DFT results

1. rhombohedral Al6N5As (R3), (0001) in-plane biaxial strain of -0.5%: rSCAN mean electron effective mass 0.27 m_e
2. NbFeIrNi (Pmmm), -4.5% biaxial strain in the (001) plane, other dimensions held: PET-OMat-S (machine-learned potential) energy relative to the unstrained cell 78.03 meV/atom, mean in-plane stress, positive in tension -25.14 GPa
3. monoclinic CaSnZn2O4 (P2/m): PBEsol+D3(BJ) (remark: doubtful: it includes the strain energy of another functional's geometry) formation energy -1.69 eV/atom
4. tetragonal Mn2Cu9Sb (P4/mmm): PBEsol net magnetic moment 0.69 μB/atom
5. trigonal MoW2Se3Te3 (P3m1), under 4 GPa pressure: PBEsol+DMFT largest lasting moment of a d shell in the paramagnet 0.109 μB, largest instantaneous moment of a d shell 1.798 μB, mass enhancement of the quasiparticles 1.040
6. tetragonal Sr4Al2C (I41/amd), at the lattice parameters of Sr4In2C: AM05 density of states within about 0.4 eV of the Fermi level 0.913 states/eV per atom
7. monoclinic CCl3F3Si (C2/m), uniaxial strain ε = +1.6% along [100]: r²SCAN0 calculated band gap 9.00 eV
8. monoclinic Na2AuGaF6 (C2/m): LDA mean electron effective mass 0.80 m_e
9. tetragonal Ca2Ni2O5 (P4/mmm), (110) in-plane biaxial strain of +1.2%: PBEsol+DMFT largest lasting moment of a d shell in the paramagnet 0.528 μB, largest instantaneous moment of a d shell 1.350 μB, mass enhancement of the quasiparticles 3.000
10. orthorhombic Ca7In3O2 (Cmmm): mBEEF (remark: doubtful: it includes the strain energy of another functional's geometry) formation energy -1.35 eV/atom
11. cubic ScWF6 (Fm-3m): optB88-vdW calculated band gap 0.00 eV
12. rhombohedral Rh2Pd3 (R-3m): r²SCAN lattice constant a 2.740 Å, lattice constant c 33.41 Å, density 12.04 g/cm³, mean distance to the nearest neighbour 2.693 Å, shortest distance from Rh to its first shell of neighbours 2.629 Å, longest distance from Rh to its first shell of neighbours 2.740 Å
13. L10 TiRh, (001) in-plane biaxial strain of +1%: r²SCAN strain normal to the (001) plane -1.355 %
14. trigonal Ga2Al4AsBi5 (P3m1), at the lattice parameters of Ga2Al4AsSb5: r²SCAN shear modulus (Hill average) 27.46 GPa, Young's modulus (Hill average) 72.35 GPa, elastic constant C11 107.9 GPa, elastic constant C12 50.04 GPa, elastic constant C13 40.26 GPa, elastic constant C33 117.9 GPa
15. orthorhombic GeSiC (Ima2), under 3 GPa pressure: r²SCAN longest distance from Si to its first shell of neighbours 1.911 Å, change in volume -2.722 %
16. monoclinic SOCl2 (thionyl chloride) (P21/c), under 2 GPa pressure: rev-vdW-DF2 calculated band gap 3.26 eV
17. monoclinic In5Te6 (C2/m): r²SCAN elastic Debye temperature 192.9 K
18. tetragonal CdHgSi2P4 (I-4): SOGGA11 (remark: doubtful: it includes the strain energy of another functional's geometry) formation energy -0.13 eV/atom
19. CdTiSi2O7 (C2): G0W0+BSE binding energy of the lowest direct exciton 1.046 eV, energy of the lowest bright exciton 4.737 eV, onset of strong absorption (10 per μm) 4.925 eV, reflectance at 589 nm 10.42 %, refractive index at 589 nm 1.954
20. orthorhombic Ti5Pb (Cmmm), (001) in-plane biaxial strain of +0.5%: r²SCAN volume 18.3 Å³/atom
21. orthorhombic CuO (cupric oxide) (Cmce), uniaxial strain ε = +1% along [100]: r²SCAN density of states within about 0.2 eV of the Fermi level 0.613 states/eV per atom, energy relative to the unstrained cell 0.875 meV/atom, uniaxial stress, positive in tension 2.448 GPa
22. orthorhombic PuPd (Pnma): r²SCAN formation energy -0.68 eV/atom
23. trigonal Co2Cu (P-3m1): PBEsol lowest optical phonon at the zone centre (negative if imaginary) 105.8 cm⁻¹
24. SrZn2O3 (Immm): vdW-DF-cx elastic Debye temperature 457.3 K